According to DFT-PBEsol, Mn2Ir4HgGe (space group R-3m) (-1.5% isotropic strain within the (0001) plane) has a net magnetic moment μ of 1.01 μB/atom.